Simulation summary

Task: estimate the PBEsol result for a niobium-for-scandium substitution (site 2 of 2) in Ga12Sc3Zr (space group No. 123) (1 in 6).
Answer: N(E) within ~0.4 eV of E_F 0.383 states/eV per atom

Task: estimate the PBEsol result for the (110) surface of IrRh4In5 (space group P4/mmm) (8.8 Å film).
Answer: N(E) within ~0.2 eV of E_F 0.572 states/eV per atom

Task: estimate the vdW-DF-cx result for a neutral I-on-Cl antisite in In4ClI3 (space group Cmmm) (32-atom cell, from the pure elements) (remark: doubtful: the cell's symmetry or starting geometry may have kept it from a lower structure).
Answer: defect formation energy 0.32 eV

Q: What does HSE06 give for a neutral strontium-site vacancy (site 1 of 2) in O9Sr3Ta2Ti (space group No. 164) (45-atom cell)?
A: The N(E) within ~0.4 eV of E_F is 0.182 states/eV per atom.

Q: What does HSE06 give for PtRu (space group No. 129)?
A: The calculated band gap is 0.00 eV.

Q: What does PET-OMAD-S (machine-learned potential) give for a neutral platinum-site vacancy in In4Pd3Pt (space group No. 146) (32-atom cell, from the pure elements)?
A: The defect formation energy is 1.21 eV.

Task: estimate the N12 result for a neutral ytterbium-on-cadmium antisite (6-fold site) in MgZn2-type Cd2Yb (36-atom cell, Yb-rich) (remark: doubtful: it includes the strain energy of another functional's geometry).
Answer: defect formation energy 0.45 eV

Q: What does N12 give for a sodium-for-indium substitution (6-fold site) in In3S4 (space group No. 141) (1 in 12) (remark: doubtful: it includes the strain energy of another functional's geometry)?
A: The substitution energy is -2.17 eV.